When the etch step *Hf + *OH + HF(g) + NH3(g) → *Hf-F + H2O(g) + NH3(g) (HF turning OH into H2O, with NH3 as the proton's relay) on hydroxylated monoclinic HfO₂ (1̄11) surface with 2.3 terminal OH/nm² and 2.3 bridging OH/nm² (1.31 nm² slab cell) is calculated with ωB97M-V//r2SCAN+rVV10 (remark: not checked against measurements), the E_ads of both molecules together before reaction (negative if bound) is -1.98 eV, the energy change of reaction, separated reactants to products after desorption is -0.53 eV, the energy of reaction from the isolated reactants to the adsorbed products, without desorption is -2.38 eV and the desorption energy (E_des) of both product molecules is 1.85 eV. We ran RPBE//rev-vdW-DF2 on Ni(CO)₄ on Ni(111) (remark: the same calculation in rev-vdW-DF2 missed its lab check on binding energies; some starts fell apart, so it may be short-lived) and found that its adsorption Gibbs free energy ΔG_ads(T, p) at T = 200 °C and p = 10 Pa, harmonic approximation is 0.16 eV, its adsorption Gibbs free energy ΔG_ads(T, p) at T = 300 °C and p = 10 Pa, harmonic approximation is 0.43 eV and its adsorption Gibbs free energy ΔG_ads(T, p) at T = 400 °C and p = 10 Pa, harmonic approximation is 0.69 eV.